DFT results

With TASK, we obtain for S on Si's site near the interface of pseudomorphic Si0.75Ge0.25 on Si(001) (3.3 Å into the Si0.75Ge0.25 from interface 1) (remark: one site in one model; shallow levels aren't counted) a stable charge state q at EF = EV (Si0.75Ge0.25) of 2 e and a charge state with the lowest formation energy for EF at the CBM of Si0.75Ge0.25 of 0.00 e. With r2SCAN, we obtain for interstitial H at the interface between SiO2 and Si0.75Ge0.25(110) strained to the Si lattice (z = 9.4 Å into Si0.75Ge0.25 from interface 2, at charge +1 1 Ge and 1 Si neighbours, at charge -1 1 Si neighbours) (remark: one site in one model; shallow levels aren't counted; includes a wider rearrangement of the stack; its depth differs with its charge) a stable charge state q at EF = EV (Si0.75Ge0.25) of 1 e and a charge state with the lowest formation energy for EF at the CBM of Si0.75Ge0.25 of -1 e.